We ran WC on Ga2PN (P-4m2) (at p = 2 GPa) and found that its wavenumber of the lowest-lying optical phonon at the Brillouin zone centre (negative if imaginary) is 120.1 cm^-1. We ran GGA-PBE on ordered Ca2AlTa0.5Nb0.5O6 (I4/mmm) and found that its wavenumber of the lowest-lying optical phonon at the Brillouin zone centre (negative if imaginary) is -214.9 cm^-1. When cubic CaTiO3 (Pm-3m) (at 8 GPa) is calculated with GGA-PBEsol, the wavenumber of the lowest-lying optical phonon at the Brillouin zone centre (negative if imaginary) is -121.6 cm^-1. We ran DFT-LDA on tetragonal SnO (+2.4% [001] uniaxial strain) and found that its wavenumber of the lowest-lying optical phonon at the Brillouin zone centre (negative if imaginary) is 114.6 cm^-1. We ran WC on cubic CaSnO3 and found that its wavenumber of the lowest-lying optical phonon at the Brillouin zone centre (negative if imaginary) is -154.6 cm^-1. When Cu2O (Pn-3m) ((001)-plane biaxial strain: +1.5%) is calculated with PET-OMAD-S+D3(BJ) (machine-learned potential), the wavenumber of the lowest-lying optical phonon at the Brillouin zone centre (negative if imaginary) is 24.97 cm^-1. When layered hexagonal ScN is calculated with GGA-PBEsol, the wavenumber of the lowest-lying optical phonon at the Brillouin zone centre (negative if imaginary) is 240.1 cm^-1. When wurtzite GaN (P6_3mc) is calculated with DFT-LDA, the wavenumber of the lowest-lying optical phonon at the Brillouin zone centre (negative if imaginary) is 137.8 cm^-1. We ran GGA-PBEsol on BaSiO3 (Amm2) and found that its wavenumber of the lowest-lying optical phonon at the Brillouin zone centre (negative if imaginary) is 124.4 cm^-1, its orientationally averaged electronic relative permittivity ε_r,∞ is 3.819 and its directionally averaged long-wavelength refractive index is 1.954. When BaSiO3 (P212121) is measured, the refractive index is 1.67. When TaNbCN (P3m1) is calculated with PET-OMat-S (machine-learned potential), the wavenumber of the lowest-lying optical phonon at the Brillouin zone centre (negative if imaginary) is 62.72 cm^-1. When wurtzite AlN is calculated with revPBE, the wavenumber of the lowest-lying optical phonon at the Brillouin zone centre (negative if imaginary) is 235.1 cm^-1. We ran SevenNet-0 (machine-learned potential) on RbLuSe2 (R-3m) (applied [11-20]–[1-100] shear of +4.5%) and found that its wavenumber of the lowest-lying optical phonon at the Brillouin zone centre (negative if imaginary) is 56.15 cm^-1.